Simulation summary

At the r2SCAN level, Sc5P3 (P6_3/mcm) shows an average Bader volume of Sc of 12.2 Å^3 and an average Bader volume of P of 26.5 Å^3.
At the r2SCAN level, ZrNi9Zn2 (P4/mmm) shows an average Bader volume of Zr of 11.8 Å^3, an average Bader volume of Ni of 11.8 Å^3 and an average Bader volume of Zn of 10.6 Å^3.
At the r2SCAN level, BaZr2F11 (Ibam) shows an average Bader volume of Ba of 24.4 Å^3, an average Bader volume of Zr of 9.8 Å^3 and an average Bader volume of F of 15.9 Å^3.
At the r2SCAN level, La3FeAu (C2/m) shows an average Bader volume of La of 28.9 Å^3, an average Bader volume of Fe of 23.3 Å^3 and an average Bader volume of Au of 34.4 Å^3.
According to r²SCAN+rVV10, Fr5Br4F (I4) has an average Bader volume of Fr of 45.1 Å^3, an average Bader volume of Br of 47.5 Å^3 and an average Bader volume of F of 21.1 Å^3.
According to r2SCAN, Li2PbSiSe4 (Cm) has an average Bader volume of Li of 4.0 Å^3, an average Bader volume of Pb of 26.9 Å^3, an average Bader volume of Si of 8.0 Å^3 and an average Bader volume of Se of 36.7 Å^3.
According to r2SCAN, PbAlIrO6 (P-31c) has an average Bader volume of Pb of 14.8 Å^3, an average Bader volume of Al of 3.1 Å^3, an average Bader volume of Ir of 11.0 Å^3 and an average Bader volume of O of 12.2 Å^3.
According to r²SCAN+U, K4GdNp3O12 (C2/m) has an average Bader volume of K of 18.4 Å^3, an average Bader volume of Gd of 14.6 Å^3, an average Bader volume of Np of 14.3 Å^3 and an average Bader volume of O of 15.3 Å^3.